First-principles data

Task: estimate the GGA-PBEsol result for atomic oxygen adsorbed on the (111) surface of iridium in Fm-3m (unreconstructed, with the B step (close-packed, with a triangular microfacet), on the vicinal (332) surface with terraces 12.5 Å wide, one O per 8.1 Å of step, with O in the terrace's middle, in an fcc hollow, bonded to 3 Ir of the terrace).
Answer: vertical distance above the unrelaxed terrace plane 1.28 angstrom and minimum O-Ir distance 2.05 angstrom

Q: What does GGA-PBEsol give for atomic fluorine adsorbed on the (111) surface of rhodium metal in Fm-3m (unreconstructed, with the B step (close-packed, with a triangular microfacet), on the vicinal (332) surface with terraces 12.3 Å wide, one F per 8.0 Å of step, with F in the terrace's middle, in an fcc hollow, bonded to 3 Rh of the terrace)?
A: The vertical distance above the unrelaxed terrace plane is 1.53 angstrom and the minimum F-Rh distance is 2.21 angstrom.

Q: What does GGA-PBEsol give for a foreign Ga atom on the (100) crystal face of copper in Fm-3m (unreconstructed, with the step along [011], on the vicinal (9 -1 1) surface with terraces 11.4 Å wide, one Ga per 7.6 Å of step, with Ga in place of a top-layer Cu atom in the terrace's middle)?
A: The vertical distance above the unrelaxed terrace plane is 0.10 angstrom and the minimum Ga-Cu distance is 2.50 angstrom.

Q: What does GGA-PBEsol give for a foreign Cu atom on the (111) crystal face of cobalt in Fm-3m (unreconstructed, with the B step (close-packed, with a triangular microfacet), on the vicinal (332) surface with terraces 11.3 Å wide, one Cu per 7.3 Å of step, with Cu in place of a top-layer Co atom in the terrace's middle)?
A: The vertical distance above the unrelaxed terrace plane is 0.11 angstrom and the minimum Cu-Co distance is 2.45 angstrom.